Simulation summary

| formula | symmetry | functional | remark | result |
|---|---|---|---|---|
| calcium palladium hydride (CaPdH<sub>6</sub>) | R-3m | GGA-PBEsol | - | harmonic average of the effective mass of holes over crystal directions 0.308 mₑ; Voigt–Reuss–Hill shear modulus 29.40 GPa; Hill-averaged Young's modulus 72.08 GPa; single-crystal elastic constant C11 89.88 GPa; single-crystal elastic constant C12 23.03 GPa |
| Al<sub>4</sub>GaAs<sub>4</sub>P | I-4m2 | GGA-PBEsol | - | harmonic average of the effective mass of holes over crystal directions 0.242 mₑ; Voigt–Reuss–Hill shear modulus 41.33 GPa; Hill-averaged Young's modulus 104.7 GPa; single-crystal elastic constant C11 138.1 GPa; single-crystal elastic constant C12 30.31 GPa |
| yttrium thallium selenide (YTlSe<sub>3</sub>) | R3m | r2SCAN+D3(BJ) | - | harmonic average of the effective mass of holes over crystal directions 0.532 mₑ |
| CaNaTeI | R3m | mTASK | - | harmonic average of the effective mass of holes over crystal directions 0.908 mₑ |
| Cd<sub>4</sub>BeSSe<sub>4</sub> | Imm2 | r²SCAN | - | harmonic average of the effective mass of holes over crystal directions 0.302 mₑ |
| Ge<sub>3</sub>Se<sub>5</sub>O | P1 | LDA | - | harmonic average of the effective mass of holes over crystal directions 0.877 mₑ |
| lithium lead sulfide (Li<sub>2</sub>PbS<sub>3</sub>) | Imm2 | r²SCAN | doubtful: two programs disagree under PBEsol | harmonic average of the effective mass of holes over crystal directions 0.858 mₑ |
| Ba2TeCl2 | P-3m1 | LDA | doubtful | harmonic average of the effective mass of holes over crystal directions 1.612 mₑ |
| HgCu<sub>2</sub>Br<sub>2</sub>ClI | P1 | GGA-PBEsol | - | harmonic average of the effective mass of holes over crystal directions 0.594 mₑ; Voigt–Reuss–Hill shear modulus 7.95 GPa; Hill-averaged Young's modulus 21.03 GPa; maximum phonon frequency at Γ (simulation cell) 246.3 cm⁻¹; ΔE<sub>mix</sub> vs. P1 Cu<sub>2</sub>HgBr<sub>3</sub>I and P1 Cu<sub>2</sub>HgCl<sub>3</sub>I -0.256 meV atom⁻¹; isotropic Poisson ratio (VRH) 0.323 |
| Zn4Se2STe | I-42m | LDA | - | harmonic average of the effective mass of holes over crystal directions 0.239 mₑ |
| cesium magnesium bromide (Cs<sub>2</sub>MgBr<sub>4</sub>) | I4/mmm | r2SCAN+D3(BJ)-ATM | - | harmonic average of the effective mass of holes over crystal directions 1.210 mₑ |
| calcium indium selenide (CaIn<sub>2</sub>Se<sub>4</sub>) | I422 | LDA | - | harmonic average of the effective mass of holes over crystal directions 0.521 mₑ |
| tin zinc selenide (SnZn<sub>3</sub>Se<sub>4</sub>) | R3m | GGA-PBEsol | - | harmonic average of the effective mass of holes over crystal directions 0.451 mₑ |
| Au<sub>2</sub>SbAsS<sub>4</sub> | P1 | PBEsol+D3(BJ) | - | harmonic average of the effective mass of holes over crystal directions 0.557 mₑ |
| Ca<sub>4</sub>SbTe<sub>2</sub>Cl | I4/mmm | GGA-PBEsol | - | harmonic average of the effective mass of holes over crystal directions 0.498 mₑ; Voigt–Reuss–Hill shear modulus 23.00 GPa; Hill-averaged Young's modulus 57.05 GPa; single-crystal elastic constant C11 92.72 GPa; single-crystal elastic constant C12 13.56 GPa; single-crystal elastic constant C13 14.26 GPa |
| Sc<sub>2</sub>YLaGe<sub>2</sub>O<sub>10</sub> | C2 | r2SCAN+D3(BJ)-ATM | - | harmonic average of the effective mass of holes over crystal directions 1.147 mₑ |
| SrSbNO<sub>2</sub> | Ima2 | r²SCAN | - | harmonic average of the effective mass of holes over crystal directions 1.262 mₑ |
| Hg<sub>2</sub>SiSe<sub>2</sub>S<sub>2</sub> | P1 | GGA-PBEsol | doubtful | harmonic average of the effective mass of holes over crystal directions 0.278 mₑ |
| TaAsO<sub>5</sub> | P4/n | LDA | doubtful | harmonic average of the effective mass of holes over crystal directions 3.001 mₑ |
| AgSrSCl | P4/nmm | r²SCAN | - | harmonic average of the effective mass of holes over crystal directions 0.974 mₑ |
| magnesium aluminum telluride (MgAl<sub>2</sub>Te<sub>4</sub>) | R-3m | TASK | - | harmonic average of the effective mass of holes over crystal directions 0.876 mₑ |
| magnesium zinc oxide (Mg<sub>2</sub>Zn<sub>5</sub>O<sub>7</sub>) | R3m | r²SCAN | - | harmonic average of the effective mass of holes over crystal directions 0.863 mₑ |
| Zn<sub>2</sub>Be<sub>2</sub>TeS<sub>3</sub> | Cm | HLE17 | - | harmonic average of the effective mass of holes over crystal directions 0.463 mₑ |
| sodium cadmium aluminum sulfide (NaCd<sub>2</sub>AlS<sub>4</sub>) | I-42m | AM05 | - | harmonic average of the effective mass of holes over crystal directions 0.848 mₑ |
| magnesium yttrium bismuth oxide (Mg<sub>2</sub>YBiO<sub>6</sub>) | R3 | vdW-DF3-opt2 | doubtful | harmonic average of the effective mass of holes over crystal directions 3.406 mₑ |
| CuK<sub>4</sub>CsO<sub>2</sub>S | P4/mmm | MS-B86bl | doubtful | harmonic average of the effective mass of holes over crystal directions 3.969 mₑ |
| half-Heusler IrNbGe | F-43m | WC | doubtful | harmonic average of the effective mass of holes over crystal directions 0.670 mₑ |
| SnCd<sub>4</sub>GeO<sub>8</sub> | C2/m | GGA-PBEsol | doubtful: the gap is so narrow that the bands may be inverted | harmonic average of the effective mass of holes over crystal directions 1.489 mₑ |
| Al2Ga3N3O3 | Pmm2 | HSE | doubtful | harmonic average of the effective mass of holes over crystal directions 2.269 mₑ |
| sodium lithium tantalum oxide (Na<sub>2</sub>LiTaO<sub>4</sub>) | Cm | GGA-PBEsol | doubtful | harmonic average of the effective mass of holes over crystal directions 1.713 mₑ |
| Tl<sub>2</sub>Lu<sub>2</sub>SSe<sub>3</sub> | P3m1 | GGA-PBEsol | - | harmonic average of the effective mass of holes over crystal directions 0.251 mₑ; Voigt–Reuss–Hill shear modulus 26.81 GPa; Hill-averaged Young's modulus 67.72 GPa; single-crystal elastic constant C11 80.19 GPa; single-crystal elastic constant C12 27.70 GPa |
| calcium strontium silicide (CaSrSi) | F-43m | PBEsol+D3(BJ)+SOC | - | harmonic average of the effective mass of holes over crystal directions 0.560 mₑ |